Relaxed structures from a DFT study of an O vacancy holding one H in amorphous In-Mg oxide (In:Mg = 5:1)

They can include metastable forms and reference structures, such as a clean host or a free molecule. Learned potentials proposed many of the starting structures, and made any amorphous part.

A periodic cell (HIn50Mg10O84, charge +1), relaxed in r2SCAN:
145
Lattice="12.3661 0 0 0 12.3661 0 0 0 12.3661" pbc="T T T"
In 11.595 4.007 0.062
O 4.286 3.105 0.323
In 6.855 11.326 0.32
In 5.001 5.28 0.439
O 11.669 6.084 0.578
O 9.626 3.523 0.719
O 2.225 1.124 0.821
O 11.387 11.982 0.786
In 1.69 9.457 1.011
Mg 9.53 1.211 1.099
In 2.327 3.288 1.112
O 3.693 8.633 1.097
In 10.838 7.919 1.224
O 6.673 4.228 1.304
O 8.72 11.583 1.294
O 1.473 7.112 1.637
Mg 6.92 7.925 1.63
In 5.892 2.174 1.745
O 0.354 3.694 1.836
O 12.148 9.507 1.917
O 6.606 9.842 1.857
O 3.346 5.042 1.989
O 8.895 8.255 2.01
In 4.593 10.3 2.114
O 7.896 1.796 2.23
O 5.577 6.655 2.242
O 2.561 10.816 2.44
O 4.825 0.406 2.492
In 3.462 7.118 2.559
In 0.177 5.655 2.665
In 2.64 0.551 2.854
O 10.44 1.75 2.899
In 9.333 3.643 2.867
In 11.8 11.415 2.903
In 8.363 10.276 2.959
O 8.478 5.568 3.061
O 2.354 2.642 3.251
O 11.294 7.288 3.281
In 6.479 5.153 3.356
O 0.638 0.549 3.631
In 0.002 2.522 3.602
O 5.331 3.376 3.625
Mg 0.3 8.639 3.642
O 2.245 8.365 3.77
O 11.184 4.329 3.904
O 9.986 11.262 3.889
In 8.777 0.929 4.025
In 9.298 7.206 4.003
In 3.299 4.283 4.057
O 4.871 10.061 4.21
O 7.298 11.731 4.303
O 1.323 5.438 4.511
Mg 2.713 10.218 4.464
O 3.96 6.306 4.566
O 8.164 8.891 4.58
O 0.469 10.321 4.564
O 8.227 3.078 4.654
In 5.21 12.152 4.652
O 3.112 12.214 4.811
In 2.213 7.258 5.5
In 6.056 3.083 5.633
O 6.666 5.238 5.556
Mg 1.619 0.676 5.737
O 0.63 2.479 5.716
In 6.625 9.799 5.718
In 11.898 5.088 5.805
O 10 6.279 5.803
Mg 9.774 11.031 5.849
O 9.663 0.753 5.987
O 4.023 3.996 6.107
O 5.916 1.093 6.18
In 8.766 4.451 6.25
O 0.157 7.566 6.222
O 2.52 9.37 6.325
In 4.865 6.072 6.44
In 0.53 10.033 6.63
H 8.516 7.966 6.774
O 5.64 8.163 6.797
O 5.249 10.977 6.847
Mg 10.54 7.93 6.933
O 8.136 10.873 6.944
O 10.613 3.839 6.987
O 10.852 9.922 7.038
In 11.423 1.915 7.05
In 7.898 0.799 7.159
O 3.013 1.342 7.24
In 2.324 3.34 7.223
O 0.428 12.179 7.165
O 7.491 2.983 7.282
O 3.051 6.857 7.45
O 0.874 4.97 7.487
Mg 4.706 0.339 7.717
In 4.069 9.486 7.738
In 7.275 7.241 7.841
In 0.883 7.044 8.147
O 8.332 5.423 8.215
O 5.607 5.853 8.433
O 10.36 0.981 8.588
O 0.754 2.402 8.583
Mg 11.424 11.658 8.624
O 0.75 9.159 8.719
In 1.864 0.562 8.839
O 11.05 7.236 8.806
O 3.264 11.24 8.828
O 7.301 0.012 8.995
In 6.781 4.074 8.991
In 8.29 10.527 9.024
O 3.143 4.167 9.214
O 5.691 2.204 9.31
O 7.909 8.506 9.294
In 9.942 5.595 9.484
In 3.713 6.314 9.492
In 0.963 4.146 9.72
O 3.828 8.582 9.75
O 10.32 10.582 9.82
O 1.464 6.258 9.931
O 0.499 11.813 10.02
In 2.115 10.008 10.138
O 11.208 4.183 10.232
In 11.529 8.842 10.153
In 10.324 2.116 10.285
O 8.388 3.182 10.292
O 3.037 1.277 10.515
In 7.241 1.345 10.549
In 4.252 2.995 10.567
O 6.002 4.508 10.976
O 8.883 6.127 11.2
O 7.933 10.371 11.2
In 8.18 8.148 11.291
O 9.128 0.79 11.49
O 0.899 8.607 11.486
O 11.885 2.037 11.649
O 3.721 6.479 11.624
Mg 4.65 8.467 11.694
O 1.386 4.326 11.812
O 10.207 8.809 11.812
In 9.879 11.087 11.901
In 3.805 0.1 12.029
In 0.626 0.304 11.975
In 7.994 4.432 12.035
In 1.489 6.504 12.017
O 2.142 11.039 11.982
O 6.403 7.675 12.145
O 6.008 0.899 12.213
O 4.885 10.712 12.274

A periodic cell (HIn50Mg10O84, charge +1), relaxed in HSE06:
145
Lattice="12.3661 0 0 0 12.3661 0 0 0 12.3661" pbc="T T T"
In 11.602 4.02 0.081
O 4.282 3.112 0.302
In 6.865 11.315 0.318
In 5.002 5.263 0.44
O 11.669 6.096 0.591
O 9.632 3.572 0.746
O 2.241 1.124 0.815
O 11.411 11.95 0.783
In 1.7 9.472 0.987
Mg 9.509 1.207 1.129
In 2.333 3.291 1.114
O 3.68 8.618 1.088
In 10.839 7.927 1.225
O 6.671 4.222 1.317
O 8.726 11.573 1.291
O 1.486 7.086 1.637
Mg 6.929 7.938 1.638
In 5.914 2.182 1.744
O 0.369 3.703 1.842
O 12.173 9.501 1.903
O 6.614 9.858 1.869
O 3.368 5.029 1.992
O 8.909 8.267 2.022
In 4.592 10.261 2.091
O 7.901 1.799 2.247
O 5.582 6.656 2.239
O 2.585 10.82 2.426
O 4.819 0.456 2.492
In 3.462 7.1 2.556
In 0.175 5.661 2.665
In 2.642 0.55 2.858
O 10.437 1.766 2.913
In 9.34 3.664 2.882
In 11.803 11.396 2.912
In 8.366 10.296 2.969
O 8.464 5.576 3.087
O 2.357 2.64 3.247
O 11.298 7.3 3.279
In 6.473 5.154 3.361
O 0.638 0.547 3.596
In 0 2.523 3.596
O 5.335 3.382 3.641
Mg 0.329 8.636 3.615
O 2.267 8.352 3.769
O 11.194 4.338 3.893
O 9.994 11.272 3.897
In 8.791 0.958 4.049
In 9.299 7.219 3.999
In 3.297 4.277 4.055
O 4.885 10.078 4.181
O 7.319 11.763 4.296
O 1.316 5.436 4.505
Mg 2.724 10.213 4.462
O 3.946 6.29 4.572
O 8.14 8.895 4.564
O 0.487 10.312 4.55
In 5.24 12.157 4.551
O 8.238 3.086 4.654
O 3.13 12.214 4.822
In 2.202 7.242 5.494
In 6.017 3.077 5.648
O 6.641 5.217 5.555
Mg 1.584 0.658 5.722
O 0.583 2.443 5.705
In 6.607 9.759 5.716
In 11.882 5.112 5.797
O 9.979 6.28 5.79
Mg 9.733 11.03 5.859
O 9.596 0.748 6.032
O 3.992 3.987 6.108
O 5.842 1.063 6.156
O 0.156 7.514 6.235
In 8.741 4.442 6.254
O 2.492 9.344 6.317
In 4.86 6.055 6.441
In 0.51 10.033 6.621
H 8.494 7.945 6.767
O 5.637 8.118 6.789
O 5.233 10.877 6.843
O 10.601 3.847 6.945
Mg 10.538 7.906 6.933
O 8.092 10.851 6.946
O 10.835 9.878 6.977
In 7.791 0.772 7.137
In 11.398 1.938 7.053
O 2.937 1.349 7.209
In 2.296 3.349 7.224
O 0.421 12.149 7.168
O 7.439 2.982 7.267
Mg 4.488 0.177 7.499
O 0.87 4.969 7.476
O 3.053 6.864 7.453
In 4.041 9.407 7.724
In 7.272 7.235 7.857
O 8.344 5.42 8.233
In 0.882 7.039 8.153
O 5.607 5.846 8.434
O 10.459 1.023 8.633
O 0.778 2.431 8.594
O 0.735 9.155 8.72
O 3.204 11.223 8.736
Mg 11.456 11.695 8.661
In 1.853 0.585 8.85
O 11.048 7.233 8.824
O 7.443 0.049 9.029
In 6.808 4.093 9.022
In 8.315 10.528 9.017
O 3.148 4.163 9.229
O 7.896 8.518 9.293
O 5.772 2.274 9.4
In 9.94 5.607 9.517
In 3.715 6.299 9.49
In 0.97 4.155 9.738
O 3.813 8.586 9.746
O 10.341 10.584 9.815
O 1.474 6.255 9.929
O 0.522 11.839 10.041
In 2.11 10.021 10.114
O 11.22 4.206 10.249
In 11.531 8.84 10.158
In 10.344 2.136 10.319
O 8.425 3.204 10.328
O 3.091 1.251 10.492
In 7.281 1.361 10.578
In 4.26 2.99 10.562
O 6.048 4.574 11.01
O 8.886 6.153 11.215
O 7.955 10.389 11.197
In 8.184 8.17 11.284
O 9.161 0.809 11.52
O 0.908 8.606 11.479
O 3.733 6.47 11.615
O 11.905 2.054 11.673
Mg 4.643 8.434 11.689
O 1.387 4.342 11.824
O 10.213 8.821 11.813
In 9.886 11.102 11.899
In 3.813 0.104 12.035
In 0.63 0.31 11.994
In 1.498 6.51 12.015
O 2.157 11.037 11.96
In 8.002 4.459 12.055
O 6.042 0.891 12.228
O 6.42 7.736 12.153
O 4.888 10.733 12.302

A periodic cell (In50Mg10O85), relaxed in r2SCAN:
145
Lattice="12.3661 0 0 0 12.3661 0 0 0 12.3661" pbc="T T T"
In 11.573 4.027 0.088
In 6.801 11.367 0.234
O 4.292 3.166 0.349
In 5.076 5.423 0.449
O 11.524 6.066 0.718
O 2.08 1.237 0.835
O 9.6 3.492 0.753
O 11.421 11.958 0.795
In 1.607 9.478 1.038
Mg 9.45 1.266 1.076
In 2.317 3.365 1.131
O 3.626 8.671 1.113
O 6.697 4.297 1.323
In 10.728 7.928 1.286
O 8.682 11.673 1.255
O 8.733 8.455 1.451
In 5.851 2.23 1.688
O 1.406 7.086 1.653
Mg 6.831 8.029 1.815
O 6.502 9.979 1.781
O 0.333 3.734 1.863
O 4.609 0.409 1.972
O 3.351 5.08 2.013
O 12.09 9.475 1.991
In 4.5 10.402 2.061
O 7.824 1.821 2.262
O 5.52 6.675 2.304
O 2.425 10.867 2.438
In 3.4 7.156 2.584
In 0.051 5.7 2.724
In 2.611 0.597 2.835
In 8.318 10.287 2.829
O 10.393 1.711 2.887
In 9.301 3.652 2.908
In 11.799 11.419 2.91
O 8.501 5.611 3.195
O 2.356 2.676 3.267
In 6.483 5.194 3.384
O 11.072 7.354 3.388
In 12.351 2.511 3.573
O 5.345 3.385 3.626
O 0.623 0.562 3.681
O 2.128 8.368 3.778
Mg 0.163 8.646 3.772
O 11.154 4.271 3.936
O 9.964 11.106 3.883
In 8.736 0.887 4.011
O 7.688 8.601 3.984
In 3.305 4.31 4.07
O 4.703 10.045 4.109
O 7.295 11.652 4.296
In 9.18 7.155 4.437
Mg 2.652 10.236 4.403
O 1.272 5.479 4.535
O 3.932 6.333 4.604
O 0.429 10.365 4.622
O 8.247 3.031 4.705
O 3.182 12.281 4.769
In 5.24 11.888 4.961
In 2.213 7.292 5.521
In 6.113 3.045 5.621
O 6.695 5.212 5.585
O 0.709 2.562 5.716
Mg 1.748 0.762 5.763
In 7.013 9.592 5.798
O 9.77 0.759 5.912
In 11.985 4.869 5.865
Mg 9.991 11.106 5.871
O 10.189 6.097 5.981
O 4.072 4.003 6.113
O 6.031 1.062 6.228
In 8.867 4.364 6.329
O 0.208 7.767 6.267
O 2.619 9.437 6.303
In 4.908 6.079 6.449
O 8.613 8.144 6.444
In 0.64 10.056 6.686
O 5.735 8.122 6.842
O 5.471 10.882 6.861
In 11.548 1.807 7.046
Mg 10.549 8.019 7.006
O 8.324 10.931 6.952
O 10.679 3.669 7.058
In 8.065 0.801 7.191
O 10.984 10.058 7.182
O 0.503 12.274 7.157
O 3.151 1.355 7.288
O 7.555 2.964 7.324
In 2.441 3.358 7.306
O 0.944 4.995 7.528
O 3.093 6.9 7.459
In 4.159 9.48 7.721
Mg 4.963 0.418 7.928
In 7.343 7.234 7.914
O 8.393 5.437 8.248
In 0.904 7.079 8.159
O 5.632 5.835 8.454
O 10.329 0.956 8.554
O 0.84 2.413 8.613
Mg 11.466 11.648 8.621
O 11.122 7.304 8.841
O 0.882 9.2 8.767
O 3.383 11.25 8.816
In 1.983 0.576 8.873
In 6.807 4.081 8.995
In 8.363 10.487 9.042
O 7.245 12.33 8.953
O 5.699 2.187 9.266
O 3.183 4.183 9.267
O 8.098 8.43 9.377
In 3.743 6.343 9.504
In 9.962 5.736 9.57
In 0.968 4.176 9.741
O 3.914 8.591 9.746
O 1.492 6.283 9.939
O 10.36 10.647 9.858
O 0.558 11.851 9.992
In 10.346 2.156 10.229
O 11.205 4.25 10.243
In 11.632 8.928 10.168
In 2.258 10.051 10.19
O 8.404 3.194 10.284
In 7.298 1.336 10.491
O 3.119 1.276 10.569
In 4.317 2.998 10.606
O 6.026 4.492 10.983
O 7.95 10.374 11.192
O 8.88 6.152 11.278
O 9.173 0.809 11.444
In 8.204 8.188 11.526
O 1.007 8.627 11.496
O 11.879 2.08 11.609
O 3.722 6.503 11.631
Mg 4.669 8.542 11.732
O 1.346 4.384 11.837
O 10.351 8.847 11.784
In 9.896 11.085 11.932
In 0.611 0.336 11.956
In 8.005 4.432 12.044
In 1.542 6.539 12.031
O 2.133 11.096 12.024
O 6.082 0.973 12.137
O 4.848 10.708 12.128
In 3.801 0.18 12.203
O 6.34 7.62 12.238

A periodic cell (HIn50Mg10O84, charge +1), relaxed in r2SCAN:
145
Lattice="12.3661 0 0 0 12.3661 0 0 0 12.3661" pbc="T T T"
In 11.57 4.002 0.064
O 4.242 3.068 0.319
In 6.855 11.267 0.299
In 4.94 5.183 0.429
O 11.625 6.079 0.59
O 9.613 3.453 0.658
O 11.392 11.993 0.779
O 2.202 1.109 0.851
In 1.671 9.462 1.019
Mg 9.534 1.188 1.096
In 2.275 3.265 1.119
O 3.666 8.648 1.085
O 6.683 4.205 1.259
In 10.808 7.913 1.267
O 8.712 11.541 1.255
O 1.418 7.133 1.63
Mg 6.888 7.915 1.612
In 5.922 2.196 1.778
O 0.308 3.696 1.856
O 12.132 9.508 1.93
O 6.604 9.838 1.901
O 3.245 5.02 1.97
O 5.468 6.599 2.002
O 8.87 8.316 2.039
In 4.591 10.284 2.139
O 7.918 1.76 2.263
O 4.829 0.449 2.544
In 3.417 7.098 2.506
O 2.566 10.821 2.455
In 0.129 5.655 2.689
In 9.319 3.599 2.845
In 2.646 0.556 2.883
O 10.466 1.775 2.888
In 11.831 11.427 2.898
O 8.564 5.493 2.96
In 8.385 10.284 2.974
O 2.344 2.639 3.271
O 11.224 7.278 3.317
In 6.511 5.378 3.373
In 0.005 2.534 3.639
O 5.386 3.506 3.581
O 0.645 0.553 3.668
Mg 0.267 8.613 3.655
O 2.234 8.359 3.754
O 9.998 11.354 3.83
H 7.069 7.265 3.896
In 3.321 4.288 4.027
O 11.187 4.336 3.991
In 9.127 7.233 4.009
In 8.824 0.917 4.052
O 4.889 10.055 4.244
O 7.306 11.7 4.327
O 1.347 5.448 4.499
O 4.018 6.323 4.519
Mg 2.705 10.207 4.463
O 0.458 10.296 4.574
O 8.259 3.053 4.689
In 5.206 12.15 4.686
O 3.107 12.194 4.836
O 8.58 9.152 4.891
In 2.237 7.241 5.47
In 6.119 3.074 5.552
O 6.665 5.186 5.616
O 0.627 2.475 5.745
In 6.692 9.851 5.727
Mg 1.624 0.683 5.752
In 11.885 5.175 5.825
Mg 9.715 10.845 5.755
O 9.814 6.408 5.882
O 9.726 0.753 5.988
O 4.012 3.985 6.079
O 5.968 1.109 6.163
In 8.741 4.495 6.245
O 0.137 7.464 6.185
O 2.53 9.345 6.323
In 4.86 6.021 6.415
In 0.558 10.075 6.643
O 5.787 8.152 6.825
Mg 10.61 7.961 6.9
O 5.278 10.999 6.879
O 8.165 10.928 6.984
In 11.396 1.985 7.06
O 10.591 3.951 7.065
O 10.878 9.924 7.051
In 7.991 0.83 7.181
In 2.319 3.336 7.21
O 0.471 12.168 7.179
O 3.05 1.349 7.263
O 7.527 2.976 7.3
O 3.068 6.836 7.416
O 0.873 4.957 7.493
In 4.067 9.536 7.743
Mg 4.827 0.458 7.775
In 0.899 7.029 8.131
In 7.055 7.18 8.128
O 8.247 5.478 8.207
O 5.505 5.78 8.465
O 10.335 1.002 8.579
O 0.734 2.382 8.575
Mg 11.424 11.681 8.596
O 0.773 9.131 8.695
In 1.879 0.549 8.832
O 11.077 7.222 8.772
O 3.255 11.217 8.86
O 7.295 0.033 8.992
In 6.745 3.993 8.975
In 8.347 10.578 9.021
O 8.253 8.457 9.102
O 3.101 4.141 9.216
O 5.622 2.115 9.274
In 9.947 5.57 9.385
In 3.646 6.287 9.506
In 0.929 4.117 9.72
O 3.856 8.553 9.724
O 10.355 10.594 9.828
O 1.436 6.244 9.932
O 0.502 11.794 10.006
In 11.539 8.829 10.13
O 11.174 4.176 10.223
In 2.105 10 10.152
In 10.302 2.108 10.304
O 8.347 3.148 10.274
O 2.987 1.256 10.553
In 7.213 1.323 10.572
In 4.214 2.962 10.553
O 5.951 4.444 10.932
O 8.848 6.1 11.102
O 7.932 10.336 11.131
In 8.249 8.145 11.214
O 9.123 0.76 11.481
O 0.899 8.608 11.47
O 11.908 2.042 11.614
O 3.699 6.465 11.626
Mg 4.636 8.431 11.697
O 1.348 4.323 11.816
O 10.227 8.794 11.812
In 9.901 11.072 11.9
In 0.632 0.304 11.952
In 7.988 4.421 12.012
In 1.452 6.494 12.022
O 2.136 11.037 11.996
In 3.799 0.104 12.072
O 6.459 7.79 12.063
O 6.011 0.876 12.24
O 4.877 10.712 12.3

A periodic cell (HIn50Mg10O84, charge +1), relaxed in HSE06:
145
Lattice="12.3661 0 0 0 12.3661 0 0 0 12.3661" pbc="T T T"
In 11.579 4.015 0.08
O 4.239 3.094 0.291
In 6.864 11.265 0.302
In 4.955 5.186 0.428
O 11.626 6.092 0.597
O 9.627 3.49 0.689
O 2.224 1.117 0.838
O 11.416 11.971 0.778
In 1.678 9.482 0.988
Mg 9.524 1.193 1.124
In 2.287 3.278 1.118
O 3.647 8.629 1.069
O 6.683 4.198 1.28
In 10.808 7.92 1.264
O 8.719 11.539 1.255
O 1.427 7.111 1.627
Mg 6.89 7.923 1.633
In 5.953 2.211 1.785
O 0.327 3.706 1.856
O 12.155 9.508 1.909
O 6.609 9.851 1.907
O 3.268 5.008 1.977
O 5.465 6.596 2.003
O 8.88 8.32 2.045
In 4.584 10.232 2.107
O 7.933 1.766 2.284
O 2.592 10.827 2.434
O 4.824 0.518 2.539
In 3.412 7.079 2.502
In 0.125 5.662 2.687
In 2.648 0.559 2.88
O 10.467 1.783 2.912
In 9.322 3.604 2.868
In 11.828 11.411 2.909
O 8.556 5.485 2.991
In 8.388 10.298 2.972
O 2.345 2.64 3.266
O 11.232 7.293 3.309
In 6.509 5.375 3.383
O 0.649 0.55 3.632
In 0.011 2.536 3.626
O 5.392 3.511 3.608
Mg 0.297 8.614 3.615
O 2.256 8.347 3.749
O 10.003 11.355 3.845
H 7.054 7.261 3.882
In 3.326 4.28 4.027
O 11.204 4.345 3.973
In 9.126 7.236 4.003
In 8.84 0.93 4.077
O 4.9 10.07 4.205
O 7.321 11.729 4.319
O 1.345 5.445 4.489
O 4.001 6.309 4.532
Mg 2.712 10.205 4.456
O 0.477 10.288 4.553
In 5.239 12.161 4.563
O 8.254 3.048 4.702
O 8.519 9.156 4.85
O 3.13 12.197 4.837
In 2.222 7.224 5.462
In 6.093 3.065 5.577
O 6.653 5.173 5.625
Mg 1.594 0.667 5.734
O 0.579 2.443 5.734
In 6.654 9.804 5.707
In 11.89 5.163 5.815
Mg 9.65 10.825 5.763
O 9.78 6.411 5.873
O 9.64 0.737 6.043
O 5.88 1.069 6.149
O 3.985 3.981 6.085
O 0.136 7.405 6.201
In 8.722 4.486 6.254
O 2.487 9.321 6.307
In 4.858 6.007 6.418
In 0.525 10.077 6.624
O 5.798 8.09 6.805
Mg 10.626 7.916 6.897
O 5.242 10.865 6.864
In 11.361 1.988 7.048
O 10.587 3.938 6.996
O 10.854 9.866 6.984
O 8.096 10.882 6.989
In 7.857 0.796 7.156
O 2.968 1.346 7.224
In 2.298 3.341 7.213
O 0.459 12.143 7.181
O 7.473 2.976 7.293
O 3.081 6.869 7.423
Mg 4.56 0.218 7.541
O 0.883 4.96 7.484
In 4.021 9.431 7.725
In 0.901 7.03 8.137
In 7.064 7.163 8.126
O 8.274 5.479 8.239
O 5.51 5.778 8.468
O 10.444 1.042 8.627
O 0.764 2.416 8.58
Mg 11.455 11.721 8.639
O 0.76 9.136 8.693
In 1.858 0.58 8.843
O 11.076 7.225 8.799
O 3.213 11.214 8.751
O 7.441 0.063 9.036
In 6.784 4.015 9.017
In 8.367 10.567 9.016
O 8.203 8.455 9.133
O 3.112 4.141 9.23
O 5.723 2.203 9.39
In 9.939 5.611 9.463
In 3.652 6.272 9.504
In 0.939 4.13 9.735
O 3.834 8.564 9.723
O 10.373 10.595 9.82
O 1.45 6.246 9.927
O 0.528 11.818 10.028
In 11.545 8.836 10.137
In 2.105 10.03 10.121
O 11.189 4.205 10.235
In 10.325 2.135 10.331
O 8.392 3.178 10.313
O 3.054 1.234 10.52
In 7.258 1.34 10.603
In 4.231 2.969 10.553
O 6.013 4.537 10.973
O 7.954 10.361 11.136
O 8.856 6.136 11.161
In 8.244 8.175 11.235
O 9.162 0.787 11.513
O 0.912 8.615 11.457
O 11.935 2.062 11.629
O 3.706 6.459 11.613
Mg 4.626 8.395 11.691
O 1.35 4.345 11.823
O 10.233 8.812 11.815
In 9.905 11.094 11.897
In 0.638 0.315 11.975
In 7.998 4.442 12.042
In 1.461 6.506 12.017
O 2.154 11.043 11.97
In 3.815 0.119 12.074
O 6.462 7.843 12.084
O 6.048 0.875 12.26
O 4.88 10.741 12.331

A periodic cell (HIn50Mg10O84, charge +1), relaxed in r2SCAN:
145
Lattice="12.3661 0 0 0 12.3661 0 0 0 12.3661" pbc="T T T"
In 11.587 4.052 0.062
In 6.871 11.206 0.202
O 4.288 3.091 0.309
In 5.007 5.247 0.425
O 11.663 6.123 0.6
O 9.611 3.626 0.694
O 2.228 1.136 0.825
O 11.371 11.989 0.801
In 1.706 9.444 1.027
Mg 9.561 1.17 1.096
In 2.314 3.294 1.113
O 3.721 8.634 1.075
In 10.827 7.949 1.247
O 8.7 11.508 1.205
O 6.71 4.223 1.262
O 1.501 7.125 1.623
Mg 6.996 7.919 1.606
In 5.924 2.149 1.699
O 0.327 3.732 1.862
O 12.158 9.509 1.933
O 6.613 9.833 1.857
O 3.355 5.042 1.968
O 8.926 8.329 2.116
In 4.606 10.301 2.095
O 7.924 1.783 2.188
O 5.606 6.653 2.192
O 2.578 10.822 2.447
O 4.806 0.405 2.451
In 3.493 7.126 2.536
In 0.196 5.687 2.672
In 9.357 3.723 2.835
In 2.624 0.564 2.857
O 10.454 1.841 2.878
In 11.816 11.421 2.904
In 8.339 10.332 2.986
O 8.49 5.642 3.086
O 2.331 2.656 3.254
In 6.494 5.133 3.302
O 11.306 7.293 3.311
O 0.625 0.575 3.638
In 12.361 2.572 3.643
O 5.329 3.354 3.578
O 2.266 8.389 3.745
Mg 0.306 8.644 3.678
O 9.975 11.361 3.853
In 8.792 1.019 4.02
In 3.293 4.302 4.032
O 11.165 4.407 4.005
In 9.308 7.294 4.044
O 4.902 10.085 4.214
O 7.299 11.819 4.258
O 1.351 5.446 4.488
O 3.991 6.328 4.534
Mg 2.727 10.233 4.47
O 8.236 3.15 4.607
O 0.45 10.337 4.575
In 5.219 12.186 4.577
O 8.255 8.995 4.732
O 3.119 12.233 4.815
O 6.622 5.212 5.484
In 2.248 7.263 5.47
In 5.998 3.077 5.601
Mg 1.567 0.653 5.735
O 0.562 2.463 5.742
In 6.604 9.815 5.743
In 11.831 5.34 5.83
Mg 9.791 11.103 5.81
O 9.825 6.51 5.945
O 9.662 0.858 5.989
O 3.993 3.999 6.07
O 0.197 7.521 6.149
O 5.867 1.081 6.169
In 8.658 4.581 6.201
O 2.513 9.373 6.313
In 4.893 6.076 6.403
In 0.501 10.008 6.639
O 5.757 8.103 6.821
O 5.243 10.916 6.905
O 8.131 10.96 6.868
In 7.856 0.832 7.12
In 11.349 2.104 7.089
O 10.509 4.09 7.147
O 10.808 9.993 7.067
O 2.978 1.369 7.219
O 7.465 3.008 7.221
In 2.28 3.359 7.19
O 0.491 12.114 7.186
Mg 10.169 8.101 7.269
O 3.073 6.895 7.43
O 0.852 4.984 7.458
Mg 4.613 0.284 7.654
In 4.022 9.458 7.767
In 0.886 7.062 8.118
O 8.157 5.545 8.151
O 5.442 5.686 8.413
In 6.942 7.292 8.366
O 10.421 1.018 8.589
O 0.715 2.424 8.572
Mg 11.49 11.697 8.622
O 8.7 8.46 8.72
O 0.73 9.161 8.716
In 1.856 0.587 8.83
O 11.146 7.15 8.801
O 3.251 11.256 8.819
In 8.473 10.574 8.909
O 7.454 0.039 8.99
In 6.756 4.027 8.957
O 3.089 4.126 9.216
In 9.957 5.449 9.211
O 5.696 2.166 9.312
In 3.652 6.279 9.483
In 0.946 4.154 9.724
H 6.305 8.114 9.805
O 3.741 8.578 9.752
O 1.467 6.261 9.919
O 10.428 10.609 9.851
O 0.53 11.851 10.047
In 2.086 10.037 10.147
O 8.4 3.174 10.24
O 11.202 4.168 10.228
In 11.526 8.771 10.167
In 10.341 2.103 10.316
O 3.026 1.269 10.524
In 7.259 1.338 10.549
In 4.244 2.976 10.547
O 6.01 4.5 10.95
O 8.873 6.106 10.939
In 8.206 8.108 11.023
O 7.931 10.267 11.003
O 9.142 0.772 11.491
O 0.885 8.612 11.495
O 3.749 6.472 11.612
O 11.867 2.05 11.719
Mg 4.704 8.43 11.665
O 1.373 4.346 11.825
O 10.17 8.778 11.803
In 9.903 11.052 11.877
In 3.815 0.087 12.027
In 0.628 0.316 12
In 8.008 4.488 11.951
In 1.499 6.522 12.007
O 2.143 11.04 12.01
O 6.53 7.699 12.133
O 6.025 0.836 12.191
O 4.889 10.673 12.225
